Formula	Symmetry	Functional	Remark	Result
Cu2Sr	No. 191	DFT (r2SCAN)	without LO-TO splitting	highest-frequency Γ mode without LO–TO splitting 189 cm-1
Bi3AsS6	No. 160	r2SCAN+D3(BJ)	-	theoretical density 6.043 g/cm^3; mean nearest-neighbour distance 2.707 angstrom; lattice parameter along the a axis 3.911 angstrom; unit-cell edge length c 55.65 angstrom; avg. 1NN shell distance (S site) 2.787 angstrom